We ran PET-OMAD-S (machine-learned potential) on rhombohedral Zr₃Si₃N₈ (R3) (remark: without LO-TO splitting) and found that its top optical phonon is 879 cm⁻¹.